Simulation summary

With r2SCAN ΔSCF on r2SCAN+rVV10 geometries, we obtain for a surface Hf atom (bonded to 3 O and 4 F, and to O of the adsorbate; 2.1 Å below the adsorbate-free surface's top heavy atom) beside intact adsorbed MeOH on monoclinic HfO$_{2}$ ($\bar{1}$11) surface after fluorination (18.3 × 10¹⁴ F atoms/cm²) (coverage = 0.76/nm2) (remark: its lab check passed, but had no case like this; the surface is metastable, as it has a lower form; its calibration, in a metal, may not carry over; a bond of the surface opens; less sure for a transition metal in a compound) a core-level Hf 4f7/2 binding energy (from the vacuum level of the adsorbate-free surface, calibrated to one measured line) of 24.82 eV.

With PBEsol ΔSCF on r2SCAN+rVV10 geometries, we obtain for a Hf atom (bonded to 4 N, and to O of the surface) of intact adsorbed Hf(NEtMe)4 on dried amorphous SiO2, with strained, exposed Si and 1.4 free OH per nm² (coverage 0.69 per nm²) (remark: its lab check passed, but had no case like this; one small patch, and a learned potential made the glass; the surface is metastable, as it has a lower form; its calibration, in a metal, may not carry over; at best metastable, as a reacted form is lower; less sure for a transition metal in a compound) a core-level Hf 4f7/2 binding energy (from the vacuum level of the adsorbate-free surface, calibrated to one measured line) of 21.22 eV.